When Nb2Cr3Mo (space group R-3m) (-1% biaxial strain in the (0001) plane) is calculated with DFT (r2SCAN), the density of electronic states g(E) within roughly 0.2 eV on either side of the Fermi level is 1.010 states/eV per atom, the elastic strain energy is 2.540 meV atom⁻¹ and the average in-plane normal stress (+ tensile, − compressive) is -3.099 GPa.
We ran SG4 on Zn2Ca2SiAs (space group #187) and found that its ΔH_f is -0.54 eV/atom.
When ordered MnCo2In1.5Ga1.5 (space group #139) is calculated with HSEsol (remark: doubtful), the excess enthalpy over a mechanical mixture of P4/mmm MnCo2Ga3 and P4/mmm MnCo2In3 is 45.38 meV atom⁻¹.
When stannite-type HgCu2GeS4 (+3.38% shear strain between [001] and [110]) is calculated with DFT (PBEsol), the lowest ω_opt(Γ) (< 0 if imaginary) is 44.34 cm-1.
We ran hybrid DFT (HSE06) on TaZr3C (space group #221) (on the lattice of Ti3TaC) and found that its lowest ω_opt(Γ) (< 0 if imaginary) is 185.6 cm-1.
When CdMg5O6 (space group #10) (on the lattice of Mg5ZnO6) is calculated with hybrid DFT (HSE06), the calculated lowest direct bandgap is 5.161 eV.
We ran r2SCAN+rVV10 on Co3ZrSc2 (space group #123) and found that its total magnetic moment per atom is 0.23 μB per atom.
When ordered Sr2Cd0.5Hg0.5PAs (space group #6) is calculated with DFT (r2SCAN), the directional harmonic mean hole mass ⟨1/m_h*⟩⁻¹ is 0.139 m_0.